DFT results

hexagonal PtNi₇ (P6̄m2) (+1.5% [112̄0] uniaxial strain) was studied in r²SCAN, where its magnetic moment equals 0.68 μB per atom.
Within HSE, Cu2B2S3Se (Pc) (+3% uniaxial strain along [100], other dimensions held) is found to have an onset of strong absorption (10 per μm) of 3.696 eV, a reflectance at 589 nm of 23.28 %, a refractive index at 589 nm of 2.865, an extinction coefficient at 589 nm of 0.000, a refractive index at 193 nm of 2.085 and an extinction coefficient at 193 nm of 1.347.
Within MACE-MPA-0 (machine-learned potential), tetragonal TiVO₄ (I4̄m2) is found to have an elastic constant C11 of 193.3 GPa, an elastic constant C12 of 224.3 GPa, an elastic constant C13 of 133.6 GPa, an elastic constant C33 of 183.8 GPa and an elastic constant C44 of 10.75 GPa.
ZrMoCN (R3m) was studied in LDA (remark: doubtful: it includes the strain energy of another functional's geometry), where its formation energy equals -0.95 eV per atom.
Within MACE-MPA-0 (machine-learned potential), tetragonal Ti₂Fe₂Ir₂AlGa (P4̄m2) is found to have a shear modulus (Hill average) of 93.71 GPa, a Young's modulus (Hill average) of 243.2 GPa, an elastic constant C11 of 339.6 GPa, an elastic constant C12 of 108.0 GPa, an elastic constant C13 of 154.7 GPa and an elastic constant C33 of 287.3 GPa.
Within r²SCAN, trigonal CuGe₄ (P3₁21) is found to have a density of 6.536 g/cm³, a mean distance to the nearest neighbour of 2.512 Å, a lattice constant a of 6.142 Å, a lattice constant c of 8.260 Å and a mean distance from the Cu site to its 8 nearest neighbours of 2.576 Å.
Within SOGGA11-X, trigonal HgMg₇S₆Se₂ (P3m1) is found to have a calculated smallest direct gap of 4.282 eV and a median energy of the optical transitions of 9.811 eV.
hexagonal Ni₈CuAu₃ (P6̄m2) was studied in MACE-MPA-0 (machine-learned potential), where its volume equals 13.1 Å³ per atom.